First-principles data

α-cristobalite SiO2(101) with 4.9 single silanols per nm², reaction O-Ru(C5H5)* + H2O → O-Ru(OH)* + CpH (co-reactant's ligand exchange; following O-H* + RuCp2 → O-Ru(C5H5)* + CpH; the grafted Ru is bonded to one O and one OH of the surface), 1.63 nm² cell
functional: HSE06-D3(BJ)//r2SCAN+rVV10
remark: r2SCAN+rVV10 missed its lab check on barriers; a lower path may exist; a spin crossing wasn't calculated
activation barrier from the adsorbed state: 1.65 eV
energy of the transition state above the separated reactants: 0.70 eV
E_b,rev from an intermediate state: 0.49 eV
energetic span of the reaction path, desorption included (largest rise from any state to a later one): 3.29 eV

bare InAs(001)-β2(2×4), reaction AsH3(g) → AsH2* + H* (dissociative adsorption) at the two atoms of one dimer (bare As and bare As), top dimer, 2.96 nm² surface cell
functional: HSE06-D3(BJ)//r2SCAN+rVV10
remark: r2SCAN+rVV10 missed its lab check on barriers; the saddle may be that of another motion
reaction barrier starting from an intermediate, E_act: 1.51 eV
energy of the transition state above the separated reactants: 0.55 eV
E_b,rev from an intermediate state: 1.55 eV

bare C54 TiSi2(001) surface, reaction Ru(dmpd)2 → Ru(dmpd)* + dmpd* (with further changes of bonds; Ru(dmpd)2 = bis(2,4-dimethylpentadienyl)ruthenium), surface cell area 1.57 nm²
functional: rev-vdW-DF2//r2SCAN+rVV10
remark: r2SCAN+rVV10 missed its lab check on barriers; a higher saddle may lie on the way; crowded by its periodic images; includes a rearrangement of the surface; other bonds change too; the adsorbed molecule has a nearly broken bond; the saddle may be that of another motion; the slab has a lower form
E_a from the adsorbed state: 1.78 eV

Si(100)-(2×1), with one H on each dimer atom, etch step (*Si)2(*SiH)SiF + HCl(g) → (*Si)2SiClF + *SiH2 (HCl breaking the Si-Si dimer bond), 1.18 nm² cell
functional: ωB97M-V//r2SCAN+rVV10
remark: r2SCAN+rVV10 missed its lab check on barriers
intrinsic activation energy (relative to the adsorbed reactant): 1.57 eV
ΔE_TS (relative to the separated reactants): 1.33 eV
reverse barrier: 2.55 eV
overall activation barrier (maximum energy increase from any state to a subsequent one): 1.57 eV

otherwise hydrogen-terminated 4H-SiC(000-1) surface with steps one bilayer high, reaction SiCl2(g) + CH3* → CH2(SiHCl2)* (insertion in a surface bond) at a surface Si atom at a step's edge, neighbouring Si capped by H, 2.62 nm² simulation cell
functional: HSE06-D3(BJ)//r2SCAN+rVV10
remark: not checked against measurements
activation barrier from the adsorbed state: 2.27 eV
energy of the transition state above the separated reactants: 1.37 eV
reverse barrier: 3.39 eV
effective energy barrier (largest climb from any state to any later state on the path): 2.27 eV

hydroxylated (0001) surface of α-Al2O3 with a bridging OH density of 15.3 nm⁻², reaction O-SiMe3* + H2O → O-H* + SiMe3(OH) (inhibitor's displacement; following O-H* + SiMe3(NMe2) → O-SiMe3* + HNMe2; the grafted Si is bonded to one O of the surface), 1.37 nm² supercell
functional: r2SCAN+rVV10
remark: not checked against measurements; other bonds change too; the saddle covers only part of the step
activation barrier from the adsorbed state: 2.04 eV
energy of the transition state above the separated reactants: 1.36 eV
energy barrier of the reverse surface reaction, from adsorbed products: 2.11 eV

bare cubic TaN(100), distorted, reaction H2 → H* + H* (on the surface's metal atoms), surface cell area 1.54 nm²
functional: RPBE//r2SCAN+rVV10
remark: r2SCAN+rVV10 missed its lab check on barriers; a structure isn't fully relaxed; its electronic state is in doubt; the ideal slab's distortion is peculiar to this cell
E_a from the adsorbed state: 0.42 eV
saddle-point energy relative to the isolated reactants: 0.57 eV

amorphous HfO2 with 6.7 OH per nm², reaction O-H* + Ru(EtCp)2 → O-Ru(EtCp)* + EtCpH (Ru(EtCp)2 = bis(ethylcyclopentadienyl)ruthenium), 1.19 nm² cell
functional: r2SCAN+rVV10
remark: this method missed its lab check on barriers; crowded by its periodic images; one patch of a glass that a learned potential made
E_a from the adsorbed state: 2.07 eV

otherwise H-covered Si(110), reaction Si2H5* → SiH* + SiH4(g) (elimination from an adsorbed fragment; the group's SiH3 leaves with one of its own H atoms) at two bonded surface atoms (Ge-Si2H5 and Ge-H), 1.25 nm² cell
functional: r2SCAN+rVV10
remark: not checked against measurements; no saddle was found
E_a: 2.07 eV

Ge(100)-(2×1):Cl with one Cl on each dimer atom, etch step (*Ge)2GeCl2 + Cl2(g) → (*Ge)GeCl3 + *GeCl (Cl2 breaking the Ge-Ge back bond; once the site has reacted with 1 Cl2), 1.28 nm² supercell
functional: HSE06-D3(BJ)//r2SCAN+rVV10 with a ωB97M-V cluster correction
remark: r2SCAN+rVV10 missed its lab check on barriers; a lower path may exist; includes the strain of a crowded layer
intrinsic activation energy (relative to the adsorbed reactant): 0.85 eV
ΔE_TS (relative to the separated reactants): 0.62 eV
reverse barrier: 2.80 eV
overall activation barrier (maximum energy increase from any state to a subsequent one): 0.85 eV

fluorinated anatase TiO2(001), with 4.7 terminal F per nm², etch step *TiF + *O + HF(g) + H2O(g) → *TiF-F + *O-H + H2O(g) (HF splitting its H-F bond over TiF and O, with H2O as the proton's relay), 1.28 nm² supercell
functional: ωB97M-V//r2SCAN+rVV10
remark: not checked against measurements; a barrierless path may exist; a higher saddle may lie on the way; the saddle covers only a later part of the step
reaction barrier with respect to the path's starting point: 0.03 eV
ΔE_TS (relative to the separated reactants): -1.21 eV
effective barrier including desorption, defined as the largest rise from any state to a later state: 0.68 eV

clean Rh(111), etch step CHF3(g) → CHF2 (on 1 Rh) + F (on 1 Rh) (CHF3 breaking its C-F bond), 0.99 nm² supercell
functional: r2SCAN+rVV10
remark: not checked against measurements; a lower path may exist; r2SCAN+rVV10's magnetism here may be an artefact
intrinsic activation energy (relative to the adsorbed reactant): 1.94 eV
ΔE_TS (relative to the separated reactants): 1.64 eV
reverse barrier: 1.98 eV
overall activation barrier (maximum energy increase from any state to a subsequent one): 1.94 eV

clean RuAl(110), etch step HF(g) → F (on 1 Al) + H (on 1 Al and 2 Ru) (HF breaking its H-F bond), 1.00 nm² supercell
functional: RPBE//r2SCAN+rVV10
remark: not checked against measurements; its electronic state is in doubt; r2SCAN+rVV10's magnetism here may be an artefact
intrinsic activation energy (relative to the adsorbed reactant): 0.30 eV
ΔE_TS (relative to the separated reactants): 0.28 eV
reverse barrier: 1.29 eV

bare Mo(110), reaction C3H9Si* + H2 → C3H10Si + H* at a full inhibitor layer of chlorotrimethylsilane (bound by SiMe3Cl → SiC3H9* + Cl*; 2.0 per nm²), 1.54 nm² cell
functional: optB88-vdW//r2SCAN+rVV10
remark: r2SCAN+rVV10 missed its lab check on layers' densities and losses; a barrierless path may exist; the products lie above the transition state; the saddle covers only an earlier part of the step
E_a from the adsorbed state: 0.21 eV
saddle-point energy relative to the isolated reactants: 0.11 eV

fluorinated β-Ga2O3(010), with 11.6 F per nm², ligand transfer F* + Hacac → acac* + HF, which hands acac to a top Ga atom (originally bonded to 3 F and 2 O), 1.37 nm² cell
functional: r2SCAN+rVV10
remark: this method missed its lab check on barriers; a lower path may exist; the saddle may be that of another motion; the surface is metastable, as it has a lower form
intrinsic activation energy (relative to the adsorbed reactant): 0.91 eV
ΔE_TS (relative to the separated reactants): -1.15 eV
transition-state energy relative to the adsorbed products: 0.46 eV
effective barrier including desorption, defined as the largest rise from any state to a later state: 1.21 eV

Cu2O(100) with 5.6 bridging OH per nm² (a model of copper's native oxide), carrying the product of Mo(CO)6 → Mo(CO)5* + CO, reaction Mo(CO)5* + H2 → Mo(CO)5(H2) (which leaves the surface), 1.43 nm² cell
functional: HSE06-D3(BJ)//r2SCAN+rVV10
remark: not checked against measurements
E_a from the adsorbed state: 0.82 eV
saddle-point energy relative to the isolated reactants: 0.71 eV
ΔE_rxn (separated reactants → adsorbed products): 0.36 eV

NH2/NH-terminated β-Si3N4(0001) (6.0 and 6.0 nm⁻², respectively), reaction N-H* + SiH2(NHtBu)2 → N-SiH(NHtBu)2* + H2 (first ligand exchange), cell area 1.50 nm²
functional: rev-vdW-DF2//r2SCAN+rVV10
remark: r2SCAN+rVV10 missed its lab check on barriers; a higher saddle may lie on the way
E_a (from the adsorbed state): 1.34 eV
ΔE_TS (vs. separated reactants): 0.78 eV
reverse energy barrier from the product state before desorption: 1.87 eV
overall barrier for reaction and desorption, taken as the largest uphill energy difference from any earlier to any later state: 1.34 eV

HfF4(100), ligand transfer F* + Hhfac → hfac* + HF, which hands hfac to a top Hf atom (originally bonded to 6 F), 1.52 nm² supercell
functional: ωB97M-V//r2SCAN+rVV10
remark: r2SCAN+rVV10 missed its lab check on barriers
intrinsic activation energy (relative to the adsorbed reactant): 0.60 eV
ΔE_TS (relative to the separated reactants): -0.95 eV
transition-state energy relative to the adsorbed products: 0.42 eV
effective barrier including desorption, defined as the largest rise from any state to a later state: 0.75 eV

a-Si2N2O (1.7 NH2 nm⁻², 3.4 OH nm⁻², 3.4 NH nm⁻²), etch step (*NH)2(*O)Si(OH) + HF(g) → (*NH)2(*O)SiF + H2O(g) (HF replacing OH), site: Si, initial bonds: O 1.62 Å, O 1.66 Å, N 1.70 Å, N 1.73 Å, bond broken: 1.62 Å, cell area: 1.18 nm²
functional: rev-vdW-DF2//r2SCAN+rVV10
remark: r2SCAN+rVV10 missed its lab check on barriers; its edge-sharing tetrahedra may be unusually reactive; one patch of a glass that a learned potential made; one site of one small amorphous model; the surface is metastable, as it has a lower form
energy barrier from the adsorbed reactants to the transition state: 1.22 eV
ΔE_TS vs. isolated reactants: 0.61 eV
backward activation energy E_a,b (adsorbed products as reference): 1.26 eV

bare W(110), reaction CHO2* → CHO* + O* at a full inhibitor layer of HCOOH (bound by HCOOH → CHO2* + ½ H2; 7.4 per nm²), 1.48 nm² cell
functional: rev-vdW-DF2//r2SCAN+rVV10
remark: r2SCAN+rVV10 missed its lab check on layers' densities and losses; a higher saddle may lie on the way
E_a: 1.63 eV

clean Ru(0001), reaction BuCHCH2 → C6H11* + H* (by C-H scission; BuCHCH2 = 1-hexene), surface cell area 1.01 nm²
functional: r2SCAN+rVV10
remark: this method missed its lab check on barriers
E_a from the adsorbed state: 0.26 eV
saddle-point energy relative to the isolated reactants: -1.90 eV

hydrogenated amorphous silicon nitride (a-SiN:H, 20 at.% H, Si44N62H26 supercell), reaction Si-N + CH3OH → Si-OCH3 + H-N of one molecule with one Si-N bond, representative scissile bond of 1.76 Å, attacked Si center 4-fold coordinated by N, departing N 3-fold by Si, angled 120° and 122° from that bond
functional: rev-vdW-DF2 on r2SCAN+rVV10 geometries
remark: barely checked against measurements; the glass is a bond-switching model; other bonds change too; probably about 0.2 eV too low, to judge by coupled cluster on molecules; the highest of 2 saddles; the attacked bond doesn't fully break; a higher saddle may lie on the way
ΔE‡ relative to the molecule's lowest minimum beside the bond: 2.64 eV

clean Cu(111), reaction C4H9S* → C4H8 + SH* at a full inhibitor layer of butanethiol (bound by BuSH → C4H9S* + ½ H2; 6.1 per nm²), surface cell area 1.48 nm²
functional: rev-vdW-DF2//r2SCAN+rVV10
remark: r2SCAN+rVV10 missed its lab check on layers' densities and losses; a higher saddle may lie on the way; its electronic state is in doubt
E_a: 2.08 eV

hydroxylated rutile-phase SnO2(110) bearing 4.7 terminal and 4.7 bridging OH groups per nm², reaction O-InMe2* + H2O → O-InMe(OH)* + CH4 (co-reactant's ligand exchange; following O-H* + InMe3 → O-InMe2* + CH4; the grafted In is bonded to one O and one OH of the surface), 1.29 nm² supercell
functional: HSE06-D3(BJ)//r2SCAN+rVV10
remark: r2SCAN+rVV10 missed its lab check on barriers; a lower path may exist; sensitive to the slab's thickness
activation barrier from the adsorbed state: 1.23 eV
energy of the transition state above the separated reactants: 0.50 eV
energy barrier of the reverse surface reaction, from adsorbed products: 1.59 eV